Simulation summary

Q: What does TM give for ordered Al$_{0.5}$Ga$_{1.5}$Te$_5$ (Cm, monoclinic) (remark: doubtful: it includes the strain energy of another functional's geometry)?
A: The formation energy referenced to the Cmc21 phases of Ga$_2$Te$_5$ and Al$_2$Te$_5$ is 0.831 meV/atom.